Computed values

| compound | symmetry | case | theory | bandgap of the input band structure (HSE06 with SOC) [eV] |
|---|---|---|---|---|
| AgIn(SeO4)2 | C2/m | - | r2SCAN's bands fitted to HSE06's (with spin-orbit coupling) | 2.76 |
| Ag3Au3Ge4Si6P12 | R3m | temperature: 900, bands: hse06, carriers: holes, doping: 19 | r2SCAN's bands fitted to HSE06's (with spin-orbit coupling) | 0.75 |
| CdSb2 | Pna21 | temperature: 900, bands: hse06, carriers: electrons, doping: 19 | r2SCAN's bands fitted to HSE06's (with spin-orbit coupling) | 1.13 |
| minium (red lead) | - | - | r2SCAN's bands fitted to HSE06's (with spin-orbit coupling) | 2.03 |
| NaLi2BaYCd2Sb4 | P21/m | temperature: 600, bands: hse06, carriers: electrons, doping: 19 | r2SCAN's bands fitted to HSE06's (with spin-orbit coupling) | 0.52 |
| Ag3CuSi2Te6 | P1 | - | r2SCAN's bands fitted to HSE06's (with spin-orbit coupling) | 0.76 |
| Cu4Pt3O8 | R-3m | temperature: 600, bands: hse06, carriers: holes, doping: 19 | r2SCAN's bands fitted to HSE06's (with spin-orbit coupling) | 1.44 |
| Zn4SbPI2 | I-42m | temperature: 900, bands: hse06, carriers: electrons, doping: 19 | r2SCAN's bands fitted to HSE06's (with spin-orbit coupling) | 1.92 |